Simulation summary

Compound & Symmetry & Case & Functional & Remark & Surface energy σ [J/m2] \\
\hline
Ga₂₃Si₂As₁₂P₁₁ & #156 & (011̄4) facet & DFT-r2SCAN & may be polar & 0.84 \\
SiNH & #160 & (011̄5) facet & r²SCAN+rVV10 & - & 1.17 \\